We ran r2SCAN on the (101) surface of Zr4GeSi (P4/mcc) (4.1 Å film) and found that its density of states N(E) averaged over approximately E<sub>F</sub> ± 0.2 eV is 0.962 states/eV per atom. When the (100) surface of Ti2CuH2 (I4/mmm) (6.2 Å film) is calculated with HSEsol, the density of states N(E) averaged over approximately E<sub>F</sub> ± 0.2 eV is 0.337 states/eV per atom. We ran BEEF-vdW on the (10-10) facet of Ga<sub>2</sub>Au<sub>3</sub>Pd<sub>3</sub> (P-62m) (film 18.3 angstroms in thickness) and found that its density of states N(E) averaged over approximately E<sub>F</sub> ± 0.2 eV is 0.402 states/eV per atom. We ran WC on ZnCoRhTa (F-43m) and found that its density of states N(E) averaged over approximately E<sub>F</sub> ± 0.2 eV is 0.715 states/eV per atom, its average Fermi velocity is 2.666 10⁵ m/s, its electron spin polarization in an energy window around E<sub>F</sub> is 22.98 % and its maximum local spin moment is 0.522 μB. We ran LDA on L12 Rh<sub>3</sub>Nb and found that its density of states N(E) averaged over approximately E<sub>F</sub> ± 0.2 eV is 0.579 states/eV per atom and its average Fermi velocity is 5.176 10⁵ m/s. We ran r2SCAN on the (311) facet of Rh<sub>3</sub>Cr (Pm-3m) (film 4.5 angstroms in thickness) (remark: doubtful) and found that its density of states N(E) averaged over approximately E<sub>F</sub> ± 0.2 eV is 1.005 states/eV per atom, its electron spin polarization in an energy window around E<sub>F</sub> is 46.51 % and its maximum local spin moment is 2.261 μB. We ran HSE06 on the (10-10) facet of AlFe<sub>3</sub>Y<sub>2</sub> (P6<sub>3</sub>/mmc) (film 13.4 angstroms in thickness) and found that its density of states N(E) averaged over approximately E<sub>F</sub> ± 0.2 eV is 0.402 states/eV per atom, its electron spin polarization in an energy window around E<sub>F</sub> is -5.70 % and its maximum local spin moment is 3.184 μB. When the (100) facet of GaPtBa (P4/nmm) (film 6.9 angstroms in thickness) is calculated with HSE06, the density of states N(E) averaged over approximately E<sub>F</sub> ± 0.2 eV is 0.479 states/eV per atom. When the (100) surface of CuBiO3 (Pnma) (13.2 Å film) is calculated with PBEsol, the density of states N(E) averaged over approximately E<sub>F</sub> ± 0.2 eV is 0.333 states/eV per atom. We ran rVV10 on AsP (C2/m) and found that its density of states N(E) averaged over approximately E<sub>F</sub> ± 0.2 eV is 0.175 states/eV per atom and its average Fermi velocity is 6.105 10⁵ m/s. When the (11-20) surface of HfCuZn (P-6m2) (10.7 Å film) is calculated with r2SCAN+SOC, the density of states N(E) averaged over approximately E<sub>F</sub> ± 0.2 eV is 0.758 states/eV per atom. When the (001) surface of Ti2Ni3 (Cmcm) (6.4 Å film) is calculated with r2SCAN, the density of states N(E) averaged over approximately E<sub>F</sub> ± 0.2 eV is 0.794 states/eV per atom.